When YPd5Ge2 [Immm] is calculated with r2SCAN meta-GGA, the density of electronic states g(E) within roughly 0.2 eV on either side of the Fermi level is 0.401 states/eV per atom.
We ran LAK on cubic perovskite SrNbO3 [Pm-3m] (+1.6% biaxial strain in the (111) plane, other dimensions held) and found that its density of electronic states g(E) within roughly 0.2 eV on either side of the Fermi level is 0.258 states/eV per atom.
When Mg2LaSmCu4 [P-6m2] (+0.5% uniaxial strain along [0001]) is calculated with DFT (PBEsol) (remark: doubtful), the density of electronic states g(E) within roughly 0.2 eV on either side of the Fermi level is 1.698 states/eV per atom.
We ran r2SCAN meta-GGA on UAsTe [P4/nmm] and found that its density of electronic states g(E) within roughly 0.2 eV on either side of the Fermi level is 0.971 states/eV per atom, its spin polarization ratio near the Fermi energy is 85.40 %, its G_VRH is 39.74 GPa, its VRH-averaged elastic modulus E is 100.2 GPa, its c11 is 124.5 GPa and its c12 is 49.78 GPa.
When PdS2 [Pnnm] (+3.6% biaxial strain in the (100) plane, other dimensions held) is calculated with TM, the density of electronic states g(E) within roughly 0.2 eV on either side of the Fermi level is 0.595 states/eV per atom, the strain energy is 28.03 meV atom⁻¹ and the average of the two in-plane principal stresses (tension taken as positive) is 6.598 GPa.
We ran MN15-L on Sc2AuGa3 [P3m1] (+5.4% shear strain between [0001] and [11-20]) and found that its density of electronic states g(E) within roughly 0.2 eV on either side of the Fermi level is 0.264 states/eV per atom.
We ran DFT-LDA on CuBiSb [I4mm] (on the lattice of CuInSb) and found that its density of electronic states g(E) within roughly 0.2 eV on either side of the Fermi level is 0.538 states/eV per atom.
We ran DFT-LDA on A15 Cr3Ir (remark: doubtful: the average over energy may be far from the value at the Fermi level itself, and can even change the other way) and found that its density of electronic states g(E) within roughly 0.2 eV on either side of the Fermi level is 1.483 states/eV per atom.
We ran r2SCAN meta-GGA on Mg4RuAg3 [P4/mmm] and found that its density of electronic states g(E) within roughly 0.2 eV on either side of the Fermi level is 0.536 states/eV per atom.
We ran MS2 on Sc4GeSe3 [Cmmm] and found that its density of electronic states g(E) within roughly 0.2 eV on either side of the Fermi level is 0.417 states/eV per atom.
We ran HSE06 hybrid DFT on AuIn2BiSe2 [I-4m2] and found that its density of electronic states g(E) within roughly 0.2 eV on either side of the Fermi level is 0.045 states/eV per atom.
When ordered Zn4Al0.5Ga0.5 [C2/m] (-1.5% biaxial strain in the (001) plane, other dimensions held) is calculated with DFT (PBEsol), the density of electronic states g(E) within roughly 0.2 eV on either side of the Fermi level is 0.285 states/eV per atom and the average of the two in-plane principal stresses (tension taken as positive) is -3.156 GPa.
We ran HSE06 hybrid DFT on HfN [P63/mmc] and found that its density of electronic states g(E) within roughly 0.2 eV on either side of the Fermi level is 0.203 states/eV per atom.
When SnInO4 [I-4m2] (-3.6% biaxial strain in the (110) plane, other dimensions held) is calculated with r2SCAN+rVV10, the density of electronic states g(E) within roughly 0.2 eV on either side of the Fermi level is 0.937 states/eV per atom.
When Ba2LaIrO6 [C2/m] is calculated with DFT (PBEsol), the density of electronic states g(E) within roughly 0.2 eV on either side of the Fermi level is 0.352 states/eV per atom, the spin polarization ratio near the Fermi energy is -90.90 % and the maximum atom-resolved spin moment is 0.839 μB.
We ran DFT (PBEsol) on Zr2FeCoNi2GaAl [Pmm2] and found that its density of electronic states g(E) within roughly 0.2 eV on either side of the Fermi level is 0.727 states/eV per atom, its spin polarization ratio near the Fermi energy is 15.27 % and its maximum atom-resolved spin moment is 0.882 μB.
When Co6ZnGe [P4/mmm] (spins ferromagnetic) is calculated with DFT (PBEsol), the density of electronic states g(E) within roughly 0.2 eV on either side of the Fermi level is 1.185 states/eV per atom, the spin polarization ratio near the Fermi energy is -62.05 % and the maximum atom-resolved spin moment is 1.697 μB.
When CsLaGe2O6 [P4/mmm] is calculated with DFT-LDA, the density of electronic states g(E) within roughly 0.2 eV on either side of the Fermi level is 0.137 states/eV per atom.
We ran DFT (PBEsol) on Hf2In2C [R-3m] (+1.5% biaxial strain in the (0001) plane) and found that its density of electronic states g(E) within roughly 0.2 eV on either side of the Fermi level is 0.371 states/eV per atom, its strain energy is 6.618 meV atom⁻¹ and its average of the two in-plane principal stresses (tension taken as positive) is 3.639 GPa.
We ran SOGGA on Y5NiSe4 [I4/m] (+0.8% biaxial strain in the (001) plane) and found that its density of electronic states g(E) within roughly 0.2 eV on either side of the Fermi level is 0.714 states/eV per atom.
We ran DFT (PBEsol) on LaPd5 [F-43m] (on the lattice of LaCu5) and found that its density of electronic states g(E) within roughly 0.2 eV on either side of the Fermi level is 0.714 states/eV per atom, its G_VRH is 86.64 GPa, its VRH-averaged elastic modulus E is 237.8 GPa, its c11 is 400.2 GPa, its c12 is 265.8 GPa and its c44 is 102.7 GPa.
We ran vdW-DF-cx on In3BN2As2 [Cm] and found that its density of electronic states g(E) within roughly 0.2 eV on either side of the Fermi level is 0.095 states/eV per atom.
When TiNbCo3Al3 [Pmm2] (on the lattice of TiNbRu3Al3) is calculated with DFT-LDA, the density of electronic states g(E) within roughly 0.2 eV on either side of the Fermi level is 1.232 states/eV per atom, the spin polarization ratio near the Fermi energy is -18.49 % and the maximum atom-resolved spin moment is 0.881 μB.
We ran DFT (PBEsol) on Mg2PdAl [P4/mmm] (-3.6% uniaxial strain along [100]) and found that its density of electronic states g(E) within roughly 0.2 eV on either side of the Fermi level is 0.333 states/eV per atom, its mean magnitude of the group velocity on the Fermi surface is 9.262 10⁵ m/s, its strain energy is 2.353 meV atom⁻¹ and its uniaxial stress (+ tensile, − compressive) is -1.093 GPa.